Computed values

The reaction Zn(C2H5)2(g) → ZnC2H5* + C2H5* (dissociative adsorption) at the two atoms of one dimer (bare As and bare As) on clean GaAs(001) with the β2(2×4) reconstruction (at a top dimer, A_cell = 2.55 nm²) was studied in r2SCAN+rVV10 (remark: not checked against measurements), where its precursor-state adsorption energy before reaction (negative = bound) equals -0.72 eV and its reaction energy ΔE, separated reactants → product equals -1.38 eV.
Reacted RuO4 (split into HORu (with H from the slab, on C) and 3 × O (on Si)) on CH3-terminated Si(111) (one CH3 per surface Si atom) (surface concentration Γ = 0.87 nm⁻²) was studied in r2SCAN on r2SCAN+rVV10 geometries (remark: other products may be lower), where its adsorbate-induced vacuum level shift relative to the adsorbate-free surface equals 0.85 eV.
Within r2SCAN, a substitutional Ca impurity at the Ga site paired with a substitutional Sn impurity at the Ga site in GaN (charge 0, atom: Sn with 4 N at 2.00 to 2.06 Å, part of the defect) is found to have a ground-state Bader charge of Sn of 1.99 e.
Within PBEsol, F diffusion along the (11-22)[1-100] symmetric tilt grain boundary in hcp Ru (remark: the same calculation in r2SCAN missed its lab check) is found to have an activation energy for migration of interstitial F along [1-100] of 1.57 eV and an activation energy for migration of interstitial F along [11-2-3] of 0.80 eV.
Within HSE06 ΔSCF on r2SCAN geometries, a Ga atom (with a share of the trapped electrons; neighbours O at 1.90, 1.92 and 1.93 Å; nearest metal Ga at 2.54 Å; 1.48 Å from the defect) at an O vacancy (charge 0; the missing O was bonded to 2 Ga and 1 Zn; nearest metals Ga at 1.5 Å, Ga at 1.7 Å, Zn at 2.0 Å, Zn at 3.5 Å and Ga at 3.6 Å) in a-InGaZnO (In:Ga:Zn = 1:1:2) (remark: not checked against measurements; a learned potential made the glass) is found to have a Ga 2p core-level binding energy shift relative to the Ga average in the defect-free film of -0.24 eV.
Within HSE06, a substitutional Nb impurity at the Hf site paired with a substitutional Si impurity at the Hf site in monoclinic HfO2 [P2_1/c] (charge -2, spin 1/2, about C1 symmetry, nucleus: Si with 3 O at 1.65 to 1.70 Å, part of the defect, 3.71 Å from the atom with the most spin) (remark: may be spin-contaminated; the isotropic part lacks core polarization) is found to have a ²⁹Si a_iso of 1674 MHz and an anisotropic ²⁹Si hyperfine constant b (A∥ = a + 2b) of 60.4 MHz.
gaseous RhMe2 (name: dimethylrhodium) was studied in binary-encounter-Bethe (BEB) theory on G0W0 levels//ωB97X-D3(BJ) (remark: not checked against measurements), where its σ_ion (total, electron impact, 70 eV) equals 14.7 Å², its σ_ion (total, electron impact, 100 eV) equals 14.2 Å², its σ_ion (total, electron impact, 200 eV) equals 11.3 Å², its σ_ion (total, electron impact, 500 eV) equals 6.64 Å² and its σ_ion (total, electron impact, 1000 eV) equals 4.03 Å².
Within r2SCAN, B on Ta's site in Aurivillius-phase SrBi2Ta2O9 [Cmc21] (remark: this charge state isn't settled) is found to have a shortest B–O bond length, q = -2 of 1.36 Å and an off-center displacement of B (charge state -2) of 1.24 Å.
Within HSE06 on r2SCAN geometries, a Zn atom (bonded to 5 O at 2.04 to 2.35 Å) in amorphous indium zinc oxide with an atomic In:Zn ratio of 1:2 (undefected host, quenched structure no. 5) (remark: such values missed their lab check; a learned potential made the glass) is found to have an electric quadrupole interaction constant C_Q(⁶⁷Zn) of -16.5 MHz.
Within PW6B95-D3(BJ)//ωB97X-D3(BJ), the gas-phase protolysis W(CH3)4(OH)2 + H2O → W(CH3)3(OH)3 + CH4 (remark: the same calculation in ωB97M-V missed its lab check on transition metals' reaction enthalpies) is found to have an enthalpy change from reactants to products at 298 K of -122.5 kJ mol⁻¹.
The removal of one surface atom as Nb(g) on Nb(110) + 4.3 I/nm² (adsorbed on the bare surface) (0.92 nm² surface cell) was studied in rev-vdW-DF2//r2SCAN+rVV10 (remark: not checked against measurements; an upper bound), where its lowest-energy removal cost among the sites examined, any ligands taken off the surface equals 8.54 eV.
the gas-phase dissociative ionization e⁻ + SH(NMe2) → SH + NMe2⁺ (rearranged) + 2 e⁻ was studied in B2GP-PLYP-D3(BJ)//ωB97X-D3(BJ) (remark: not checked against measurements), where its 0 K thermochemical limit for the reaction equals 8.18 eV.
Within r2SCAN, Tc on Al's site in wurtzite AlN [P63mc] (net spin 2 μB at charge +2 and 1 μB at charge +1) is found to have a mass-weighted displacement ΔQ between charge states +2 and +1 of 1.60 amu^½ Å and a peak atomic displacement for the +2/+1 charge-state pair of 0.13 Å.
the Si dangling bond backed by Si_2O, with added OH, in the interface region of SiO2 on a Si(001) substrate (depth in Si = 1.3 Å, relative to interface 1) was studied in HSE06 (remark: one site in one model; shallow levels aren't counted; a lower structure may be missing; its depth differs with its charge), where its q for all EF within the Si band gap equals 0.00 e.
the surface step CH2C* + O* → CHC* + OH* on the (100) face of iridium was studied in optB88-vdW//rev-vdW-DF2 (remark: the same calculation in rev-vdW-DF2 missed its lab check; a stray imaginary mode, so a lower structure may lie near), where its activation energy Ea (reference: reactants adsorbed separately) equals 1.09 eV.
Within ωB97M(2) with measured sublimation enthalpies, the reaction 7/5 WO2Cl2(g) + 4/5 SiH(CH3)3(g) → W(s) + 2/5 WOCl3(g) + 4/5 SiCl2(g) + 12/5 CO(g) + 4 H2(g) (remark: the same calculation in ωB97M-V missed its lab check) is found to have a heat of reaction at 298 K (ΔH) of 5.82 eV.
ferroelectric orthorhombic (Pca2_1) Hf0.5Zr0.5O2(001) sandwiched between RuAl(110) electrodes under short-circuit conditions (8-cation-plane ordered film, CsCl-type RuAl strained to the film lattice, abrupt single-domain model, cubic fluorite as the zero of polarization, 1/2 H added for every outermost cation at the top interface, P directed toward it) was studied in PBEsol on r2SCAN+rVV10 geometries (remark: the same calculation in HSE06 missed its lab check), where its electron Schottky barrier height with polarization pointing away from the interface equals 1.40 eV, its electron barrier height for polarization directed toward the interface equals 1.67 eV, its hole Schottky barrier height with polarization pointing away from the interface equals 2.65 eV and its hole Schottky barrier height with polarization pointing toward the interface equals 2.38 eV.
Within r2SCAN, an extra Co atom in amorphous Y2O3 (charge 0, mean over cells' lowest sites) (remark: this method missed its lab check; a learned potential made the glass) is found to have a nearest-neighbor distance of Co of 1.84 Å.
A Ga atom (bonded to 4 O; 3.74 Å from the defect) at an O vacancy holding one H (charge +1; as H on metal; the missing O was bonded to 2 Ga and 1 Zn; nearest metals Ga at 1.9 Å, Ga at 1.9 Å, Zn at 2.3 Å, Zn at 3.6 Å and Zn at 3.7 Å) in amorphous In-Ga-Zn oxide (In:Ga:Zn = 1:4:1) was studied in HSE06 on r2SCAN geometries (remark: such values missed their lab check; a learned potential made the glass), where its NQCC C_Q for Ga-71 equals 22.8 MHz.
Within ωB97M-V/C-PCM//B3LYP-D4, silicon nitride Si-N scission by OH⁻ with N(CH3)4⁺ (aqueous, cluster model Si(NH2)2(OH)-NH2) (microsolvated by 3 additional waters, 1 M etchant with its components preassociated, direct no-adduct channel other than the lowest identified) (remark: this method missed its lab check; ωB97M-V's Si-N barriers are far below those from measured etch rates) is found to have a ΔG‡ at 25 °C (maximum rise in G from the reactants or any prior minimum) of 90.4 kJ mol⁻¹.
Within transition-state theory on HSE06-D3(BJ)//r2SCAN+rVV10 with a CCSD(T) cluster correction, the reaction O-SiH2(OH)* + H2O → O-SiH(OH)2* + H2 (co-reactant's ligand exchange; following O-H* + SiH2(NEt2)2 → O-SiH2(NEt2)* + HNEt2 and then O-SiH2(NEt2)* + H2O → O-SiH2(OH)* + HNEt2; the grafted Si is bonded to one O of the surface) on α-cristobalite SiO2(101) with 4.9 single silanols per nm² (1.63 nm² cell) (remark: r2SCAN+rVV10 missed its lab check on barriers; a higher saddle may lie on the way) is found to have a base-10 logarithm of the forward reaction rate (s⁻¹ per vacant site) for the gaseous reactant at 1 Torr and 100 °C of -12.8, a base-10 logarithm of the forward reaction rate (s⁻¹ per vacant site) for the gaseous reactant at 1 Torr and 200 °C of -10.1, a base-10 logarithm of the forward reaction rate (s⁻¹ per vacant site) for the gaseous reactant at 1 Torr and 300 °C of -8.3, a base-10 logarithm of the forward reaction rate (s⁻¹ per vacant site) for the gaseous reactant at 1 Torr and 400 °C of -7.0, a log10 of the rate constant (s⁻¹) for reaction from the adsorbed state at 100 °C of -11.2 and a log10 of the rate constant (s⁻¹) for reaction from the adsorbed state at 200 °C of -6.5.
A substitutional Al impurity at the Y site paired with an interstitial H atom in C-type Y2O3 (charge +2, spin 1/2, on the Y site with 6 O at a mean 2.28 Å, about C1 symmetry, nucleus: Y with 6 O at 2.23 to 2.37 Å, 2.25 Å from the atom with the most spin) was studied in HSE06 (remark: the isotropic part lacks core polarization), where its ⁸⁹Y HFC principal value (smallest in magnitude) equals 8.21 MHz, its intermediate-magnitude principal value of the ⁸⁹Y hyperfine tensor equals 8.50 MHz and its largest-magnitude principal component of A(⁸⁹Y) equals 8.88 MHz.
A Ga atom (bonded to 3 N at 1.92 to 1.95 Å and 1 O at 1.97 Å; 4.0 Å from the defect's centre; 0.9 Å into the GaN from the interface at the Ga face (0001) of GaN) at an O vacancy (charge +2; 2.5 Å into the amorphous HfO2 from the interface at the Ga face (0001) of GaN) in a stack of HfO2 on GaN(0001) was studied in HSE06 ΔSCF (remark: atoms' shifts narrowly missed their lab check; one small model of the interface), where its defect-induced shift in the Ga 2p binding energy of the same atom equals 0.63 eV.
A substitutional Be impurity at the Ga site paired with a substitutional Cl impurity at the O site in beta-Ga2O3 [C2/m] (charge +1, spin 1/2, on the Ga site with 4 O at a mean 1.84 Å and the O site with 3 Ga at a mean 1.91 Å, about C1 symmetry, nucleus: O with 1 Be at 1.68 Å and 2 Ga at 1.94 to 2.10 Å, with the most spin) was studied in r2SCAN on HSE06 geometries, where its e²qQ/h for ¹⁷O equals -6.38 MHz and its site spin magnetisation (Voronoi-cell integration) equals 0.570 electrons.